DFT results

Within PBEsol, Zr₂PtSi₂ (zirconium platinum silicide) in Immm is found to have a lowest q = 0 optical phonon frequency ν_opt (minus sign if imaginary) of 117.1 cm^-1.
Within PET-OMat-S (machine-learned potential), the Ti-Ir-Co compound Ti₆IrCo in I4/mmm is found to have a lowest q = 0 optical phonon frequency ν_opt (minus sign if imaginary) of 126.7 cm^-1.